DFT results

Task: estimate the r²SCAN+rVV10 result for an O dangling bond (backed by three Hf) with Cl in place of the O near the interface of amorphous HfO2 on monolayer WS2 (1.5 Å into the amorphous HfO2 from interface 2) (remark: one site in one model; not checked against measurements).
Answer: passivation reaction energy (negative if exothermic) exchanging atoms with Cl2 molecules and O2 molecules (Fermi level at mid-gap of monolayer WS2) 0.29 eV